Simulation summary

crystal	space group	case	functional	result
Ni₂PdSi₄	C2/m, no. 12	spin-orbit: if heavy	DFT-r2SCAN	Allen-Dynes logarithmic average frequency ω_ln (r2SCAN, any SOC correction included) 22.1 meV; λ_ep⟨(ħω)²⟩ in r²SCAN, including any correction for spin–orbit coupling 239 meV²
Ga2GeTe	I-42d	gap: HSE06, wavelength: 589, thickness: 500	r2SCAN with independent particles and HSE06's gap, where absorption reaches 1 per μm	photon energy at which the absorption coefficient reaches 1 μm⁻¹ 1.38 eV
Ca₂MgPd₂	Immm, no. 71	-	DFT-r2SCAN	shear modulus μ 26 GPa; elastic modulus 68 GPa
Co₃Fe₂Ge	P3̄m1, no. 164	j: 0.3, double counting: fixed, bands: r2scan, kelvin: 600	r2SCAN+DMFT at 600 K with J = 0.3 eV and a fixed double counting	change in resistivity ρ on lowering the assumed scattering rate from Γ to Γ/10 18 %; κ_e(600 K) from paramagnetic DMFT 17.9 W m-1 K-1